Computed values

At the r²SCAN level, an O atom (bonded to 1 Ga and 2 Zn; 3.33 Å from the defect) at an O vacancy holding one H (charge +1; as H on metal; the missing O was bonded to 2 Ga and 2 Zn; nearest metals Ga at 1.8 Å, Ga at 1.9 Å, Zn at 2.6 Å, Zn at 3.3 Å and Zn at 3.6 Å) in amorphous InGaZnO4 of low density (5.24 g/cm³) (remark: not checked against measurements; a learned potential made the glass; without the cell's charged background, about 0.2 eV higher per unit of positive charge; with the core hole its sign may differ) shows an initial-state O 1s binding-energy shift (relative to its element's mean in the defect-free film) of -0.35 eV and an initial-state O 1s binding-energy shift (relative to the same atom without the defect) of 0.16 eV.